Crystal, Space group, Method, Density ρ [g/cc], Decomposition energy ΔE_d (compound minus competing phases) [meV/atom], Atomization energy per atom [eV atom⁻¹]
Li5AsS4Br2, Amm2, r2SCAN+rVV10, 2.74, 21, 3.39